Computed values

We ran DFT-HSE06 on LiAuC<sub>2</sub> in P-6m2 and found that its volume is 16.7 Å³/atom.
We ran PET-OMat-S (machine-learned potential) on Mg<sub>3</sub>RuPd<sub>2</sub>In<sub>2</sub>Ge in Amm2 and found that its volume is 18.1 Å³/atom.